DFT results

Within rev-vdW-DF2, Ga1 Pt2 Ti1 (P6₃/mmc, No. 194) is found to have a density of electronic states g(E) within roughly 0.2 eV on either side of the Fermi level of 0.553 states/eV per atom.

Ni1 Pd2 Sn1 (Fm3̄m, No. 225) (on the lattice of Pd2AgSn) was studied in DFT (r2SCAN), where its density of electronic states g(E) within roughly 0.2 eV on either side of the Fermi level equals 0.780 states/eV per atom, its ⟨vF⟩ equals 4.418 10⁵ m/s, its spin polarization around the Fermi energy equals -43.21 % and its max. atomic spin moment ms equals 0.575 Bohr magnetons.

Within hybrid DFT (HSE06), YNbSi (P4/nmm) is found to have a density of electronic states g(E) within roughly 0.2 eV on either side of the Fermi level of 0.894 states/eV per atom.

C3 Ge1 Hf3 Sn1 (Amm2, No. 38) was studied in SCAN, where its density of electronic states g(E) within roughly 0.2 eV on either side of the Fermi level equals 0.334 states/eV per atom.

Hg1 Se1 Sn1 (Cmme, No. 67) (+1% biaxial strain in the (001) plane) was studied in r²SCAN+rVV10, where its density of electronic states g(E) within roughly 0.2 eV on either side of the Fermi level equals 0.116 states/eV per atom, its strain energy per atom equals 1.983 meV per atom and its direction-averaged in-plane stress σip (positive for tension) equals 1.123 GPa.

Ca1 Ga1 Ge1 Pd1 (R3m, No. 160) was studied in r²SCAN+D3(BJ)-ATM, where its density of electronic states g(E) within roughly 0.2 eV on either side of the Fermi level equals 0.418 states/eV per atom, its ⟨vF⟩ equals 6.170 10⁵ m/s, its polarization-averaged intraband plasma energy equals 5.022 eV, its free-carrier plasma energy in the ab plane equals 5.397 eV, its Drude plasma energy ħω_p along the c axis equals 4.174 eV and its bulk resistivity × MFP, directional mean equals 14.01 10⁻¹⁶ Ω m².

Within DFT (r2SCAN), ScTe (P63/mmc) (+0.8% biaxial strain in the (0001) plane) is found to have a density of electronic states g(E) within roughly 0.2 eV on either side of the Fermi level of 0.599 states/eV per atom, a strain energy per atom of 0.864 meV per atom and a direction-averaged in-plane stress σip (positive for tension) of 0.691 GPa.

Within r²SCAN+SOC, Au2 Nb1 (I4/mmm, No. 139) is found to have a density of electronic states g(E) within roughly 0.2 eV on either side of the Fermi level of 0.582 states/eV per atom.

Mn1 P4 Ru1 (P2/m, No. 10) was studied in AM05, where its density of electronic states g(E) within roughly 0.2 eV on either side of the Fermi level equals 0.389 states/eV per atom, its spin polarization around the Fermi energy equals -81.41 % and its max. atomic spin moment ms equals 1.021 Bohr magnetons.

Al1 Ga1 La1 (P6₃/mmc, No. 194) was studied in DFT-PBEsol, where its density of electronic states g(E) within roughly 0.2 eV on either side of the Fermi level equals 0.649 states/eV per atom, its Hill shear modulus equals 52.05 GPa, its Young's modulus (Voigt–Reuss–Hill average) equals 125.0 GPa, its C11 equals 157.9 GPa, its C12 equals 39.97 GPa and its C13 equals 41.01 GPa.

Mg3 Sn1 Zn2 (P4/mmm, No. 123) was studied in optB86b-vdW, where its density of electronic states g(E) within roughly 0.2 eV on either side of the Fermi level equals 0.375 states/eV per atom.

Ge1 Pb1 (Pmm2, No. 25) (on the lattice of SnGe) was studied in DFT (r2SCAN), where its density of electronic states g(E) within roughly 0.2 eV on either side of the Fermi level equals 0.167 states/eV per atom.